Simulation summary

Pca2_1 ZrO2 (001) slab in vacuum (6 cation layers), bulk P ∥ c, 2 H2O/face taken up in a 27 Å² cell, P+ and P− faces as cut by one-shot HSE06 on r2SCAN+rVV10 orbitals and geometries (remark: not checked against measurements; the film left that phase as it relaxed, and what it became depends on the search) => surface excess energy per unit area relative to the parent crystal and gaseous H2O at 0 K, averaged over both sides -0.159 J m-2, energy with respect to the bulk monoclinic (P21/c) phase and isolated H2O at 0 K 18.3 meV per cation
Pca2_1 HfO2 (111) slab in vacuum (5 cation layers), clean slab at -3% equibiaxial strain, polar axis along [001], surfaces named for the initial (as-cut) polarization direction by PBEsol on r2SCAN+rVV10 geometries (remark: not checked against measurements; the film left that phase as it relaxed, and what it became depends on the search) => surface excess energy per unit area, averaged over both sides and referenced to the equally strained crystal 1.129 J m-2, energy relative to the unstrained bulk monoclinic (P21/c) phase 441.1 meV per cation, vacuum level offset ΔE_vac (positive polar face minus negative polar face) -0.01 eV
Pca2_1 Hf0.5Zr0.5O2 (001) slab in vacuum (6 cation layers), [001] polar axis, layer-by-layer Hf/Zr ordering, O → 2 F exchange on both faces (1 per face per 26 Å²), faces assigned by as-cut polarity by one-shot HSE06 on r2SCAN+rVV10 orbitals and geometries (remark: not checked against measurements; the film left that phase as it relaxed, and what it became depends on the search) => slab excess energy over the bulk crystal and isolated HF and H2O at 0 K, divided by the combined area of both faces -0.086 J m-2, formation energy relative to bulk monoclinic P21/c and gas-phase HF and H2O at 0 K 43.0 meV per cation